Calculated properties

1. zinc-blende BP, (110) surface plane, thickness t = 4.8 Å: PBEsol E$_{surf}$ 2.21 J/m^2
2. ordered Sn$_{1.5}$GeSi$_{0.5}$N$_4$ (Pm), vanadium on the Sn site (site 3 of 3), 1-in-9 replacement: PBE lattice parameter a 8.426 Å, cell length b 3.225 Å, cell length c 8.426 Å, mean distance between the dopant and its 4 nearest neighbours 1.880 Å, lattice volume change on a per-atom basis -0.839 %
3. In2AlP2Sb (Imm2), neutral P vacancy (next to 2 Al and 2 In), 30-atom cell, from the pure elements: LDA ΔE$_f$ 2.97 eV
4. cementite-type PPd$_3$, (010) surface plane, thickness t = 11.1 Å: r2SCAN (remark: doubtful: it includes the strain energy of another functional's geometry) E$_{surf}$ 1.32 J/m^2
5. CuPd$_3$ (Pm$\bar{3}$m): PBE mixing energy relative to Pd and Cu in the Fm$\bar{3}$m structure -73.15 meV atom⁻¹, Voigt-Reuss-Hill Poisson ratio ν$_{VRH}$ 0.359, isotropic aggregate V$_P$ 4.571 km s⁻¹, transverse elastic wave velocity in the polycrystal 2.146 km s⁻¹, Debye characteristic temperature from elastic data 294.6 K
6. TaV$_2$ (I4$_1$/amd), Hf on the vanadium site, 25% Hf-doped, under -1.5% (001) epitaxial strain: PBEsol cell length c 7.661 Å, mean distance between the dopant and its 6 nearest neighbours 2.570 Å, lattice volume change on a per-atom basis 6.055 %
7. Al$_4$As$_5$B (Cm), neutral As vacancy (site 3 of 5), 30 atoms per supercell: r2SCAN average nearest-neighbor outward relaxation at the defect site -0.314 Å, displacement d$_{max}$ of the most displaced host atom 0.465 Å
8. Li$_2$O$_2$Pd (Immm), (010) surface plane, thickness t = 7.6 Å: HSE06@PBE computed direct band gap 3.193 eV